First-principles data

With r2SCAN+rVV10//rev-vdW-DF2, we obtain for the reaction AlH3(N(CH3)3)* → AlH2(N(CH3)3)* + H* on Mo(110) precovered with 3.6 N(CH3)2 per nm² (periodic surface cell of 1.12 square nanometres) (remark: the same calculation in rev-vdW-DF2 missed its lab check on clean surfaces' barriers; the layer rearranges into a higher form than its reference, and a lower one may exist; it may split as it lands) an E$_{a}$ from the adsorbed reactant of 0.06 eV.

Calculations on the reaction chd* → cyclo[CH2CHCHCHCHCH]* + H* on Ru(0001) precovered with 3.1 Me-amd per nm² (1.59 nm² cell, Me-amd: N,N'-dimethylacetamidinate, chd: 1,3-cyclohexadiene) with rev-vdW-DF2 (remark: this method missed its lab check on clean surfaces' barriers) yield an E$_{a}$ from the adsorbed reactant of 0.62 eV.

Calculations on the decomposition of CH$_{3}$OH* into CH$_{2}$OH* and H* over Ir(211) with MeCp preadsorbed at 1.6 × 10¹⁴ cm⁻² (periodic surface cell of 1.82 square nanometres) with r2SCAN+rVV10//rev-vdW-DF2 (remark: the same calculation in rev-vdW-DF2 missed its lab check on clean surfaces' barriers) yield an E$_{a}$ from the adsorbed reactant of 0.52 eV and an activation barrier for the back reaction starting from separately adsorbed products of 1.35 eV.

With rev-vdW-DF2, we obtain for the fragmentation of adsorbed SiHCl$_{3}$ into adsorbed SiHCl$_{2}$ and one chlorine adatom on the Si-terminated (111) face of C54 TiSi$_{2}$ precovered with iodine at an areal density of 5.9 atoms/nm² (periodic surface cell of 1.36 square nanometres) (remark: this method missed its lab check on clean surfaces' barriers; the layer has a lower arrangement that the search missed; the surface itself rearranges; only an estimate, as no saddle converged) an E$_{a}$ from the adsorbed reactant of 1.71 eV and a transition-state energy referenced to the vapor-phase reactant of 1.33 eV.